DFT results

| compound | case | theory | remark | result |
|---|---|---|---|---|
| near-interfacial germanium vacancy in a SiO2/Si0.75Ge0.25 heterostructure ((110) orientation, Si0.75Ge0.25 strained to match Si) | at a depth of 6.8 Å in the Si0.75Ge0.25 from interface 1, with 1 Ge + 3 Si as nearest neighbors | DFT (r2SCAN) | one site in one model; one charge is only metastable; the defect moves or rebonds away from this site; the same calculation in HSE06 missed its lab check | transition level above valence band of Si0.75Ge0.25 (-2/-3) 1.01 eV |
| B on Si's site with added H near the interface of pseudomorphic Si0.75Ge0.25 on Si(001) | Si0.75Ge0.25 side of interface 1, d = 3.4 Å | DFT (r2SCAN) | one site in one model; a metastable level in HSE06; the passivant doesn't stay bonded at the defect; its rebonding leaves an atom further out short of a bond; the same calculation in HSE06 missed its lab check | transition level above valence band of Si0.75Ge0.25 (-1/-2) 0.22 eV |